r²SCAN+SOC gives the (010) surface plane of monoclinic LaPdCuSn2 (space group #11) (11.1 Å thick layer) a work function of 4.03 eV.

HISS gives the (110) surface plane of tetragonal TiHg (space group #123) (12.7 Å thick layer) a magnetic moment of 0.73 μB/atom.

HSE06 hybrid DFT predicts that Hf substituting for Ti in L12 TiAl3 (space group Pm-3m) (1 in 8) has a density of states within about 0.4 eV of the Fermi level of 0.435 states/eV per atom.

r²SCAN+SOC gives the (100) surface plane of tetragonal BaIrRhB2 (space group #119) (7.8 Å thick layer) a surface energy of 1.54 J/m2.

WC predicts that the (11-20) surface plane of rhombohedral Mn2AuC (space group #166) (7.2 Å thick layer) has a work function of 4.08 eV.

vdW-DF-C09 gives monoclinic Ti2Te (space group #12) a density of states within about 0.4 eV of the Fermi level of 1.007 states/eV per atom.

r2SCAN meta-GGA gives a neutral platinum-on-titanium antisite defect in orthorhombic Ti2Pt3Ni3 (space group #47) (32-atom host supercell) a density of states within about 0.4 eV of the Fermi level of 0.623 states/eV per atom.

DFT (PBEsol) predicts that phosphorus substituting for sulfur in a sheet of hafnium(IV) sulfide (1 out of 24) has a calculated widest gap near the Fermi level of 0.896 eV and a calculated gap between filled and empty levels of 0.000 eV.

DFT (PBEsol) gives the (100) surface plane of tetragonal ScW (space group #129) (11.2 Å thick layer) a density of states within about 0.2 eV of the Fermi level of 1.261 states/eV per atom.

r2SCAN meta-GGA gives phosphorus substituting for oxygen (5-fold site) in palmierite-type strontium orthovanadate (1 out of 32) a substitution energy of 6.46 eV.

HSEsol predicts that the neutral neon interstitial in trigonal Pd2SnSe3 (space group #147) (36-atom host supercell) has a density of states within about 0.4 eV of the Fermi level of 0.419 states/eV per atom.

PBEsol+DMFT predicts that Heusler ZrNi2In has a largest lasting moment of a d shell in the paramagnet of 0.113 μB, a largest instantaneous moment of a d shell of 1.004 μB and a mass enhancement of the quasiparticles of 1.309.

PET-OMAD-S (machine-learned potential) gives the (100) surface plane of monoclinic YPd2Au8 (space group #12) (7.2 Å thick layer) a surface energy of 1.34 J/m2.

DFT (PBEsol) gives the (110) surface of La2AuP2O (space group C2/m) (8.0 Å film) a surface energy of 1.15 J/m2.

r²SCAN+SOC predicts that the (100) surface plane of orthorhombic Pd4BiAs3 (space group #44) (9.7 Å thick layer) has a work function of 4.73 eV.

Measurements on GeO2 (phase not stated) find a formation enthalpy of -131.7 kcal/mol (298 K). vdW-DF-cx gives cristobalite-type germanium(IV) oxide (space group #92) (remark: doubtful: it includes the strain energy of another functional's geometry) a formation energy of -1.56 eV/atom.

SCAN+rVV10 gives iodine substituting for selenium (next to 3 Hf) in monoclinic ordered Hf0.75Ti0.25Se1.5Te0.5 (space group #10) (1 out of 24) a density of states within about 0.4 eV of the Fermi level of 0.327 states/eV per atom.

r²SCAN+rVV10 gives scandium substituting for titanium in trigonal TiSn3S2Se6 (space group #156) (1 out of 4) (remark: doubtful: the moment doesn't fit the electron count, so bands are partly filled on this k-mesh) a net spin moment of the cell of 0.556 μB and a largest spin moment on one atom of 0.054 μB.

PET-OMAD-S (machine-learned potential) gives the (110) surface plane of tetragonal ordered Ba0.8Sr0.2Zn (space group #123) (11.2 Å thick layer) a surface energy of 0.36 J/m2.

DFT (PBEsol) predicts that the (110) surface plane of monoclinic Rh7Al3 (space group #12) (7.8 Å thick layer) has a calculated band gap of 0.00 eV.

HSE06 hybrid DFT predicts that the (001) surface of LiVSi2O6 (space group C2/c) (9.9 Å film) has an electron affinity of 4.21 eV.

PBEsol+DMFT gives TiCoAl (space group I4mm) a largest lasting moment of a d shell in the paramagnet of 0.245 μB and a largest instantaneous moment of a d shell of 1.640 μB.

HSE06 hybrid DFT gives sulfur substituting for tellurium (site 3 of 3) in orthorhombic Ba2MnTe3 (space group #62) (1 out of 24) (remark: not the ground state) a calculated widest gap near the Fermi level of 1.871 eV, a calculated gap between filled and empty levels of 1.871 eV, a net spin moment of the cell of 40 μB and a largest spin moment on one atom of 4.601 μB.

GLLB-SC gives a two-dimensional crystal of monoclinic HfPt2S2Se4 (space group #12) (1 layer thick) an electron effective mass of 0.66 m_e.